DFT results

When wurtzite Al0.67Sc0.33N containing 12.5 at.% lanthanum relative to total cations (unstressed, disorder represented by a single Al26Sc16La6N48 quasirandom cell) is calculated with HSE06 on r2SCAN+rVV10 geometries (remark: this method missed its lab check), the calculated band gap (counting any defect levels) is 3.63 eV.

We ran harmonic transition-state theory on optB88-vdW//rev-vdW-DF2 on the reaction Hdmap* → dmap* + H* on Al/Ni-terminated NiAl(110) (Hdmap: 1-dimethylamino-2-propanol, dmap: 1-dimethylamino-2-propoxide) (remark: the same calculation in rev-vdW-DF2 missed its lab check on barriers) and found that its lg(k_fwd/s⁻¹) at 200 °C is 10.0, its lg(k_fwd/s⁻¹) at 300 °C is 10.3, its lg(k_fwd/s⁻¹) at 400 °C is 10.6, its log10(k_rev/s⁻¹) at 300 °C, per site at unit coverages is 3.5 and its reactive sticking coefficient at 300 °C (log10) is 0.0.